the reaction CH3OH* → CH3O* + H* on Ru(10-15) precovered with 1.2 DMBD per nm² (1.69 nm² cell, dmbd: 2,3-dimethylbutadiene) was studied in r2SCAN+rVV10//rev-vdW-DF2 (remark: the same calculation in rev-vdW-DF2 missed its lab check on clean surfaces' barriers; the clean surface's cell may differ in width), where its transition-state destabilisation relative to the clean surface, both energies referenced to the gas (positive = less stable) equals 0.12 eV.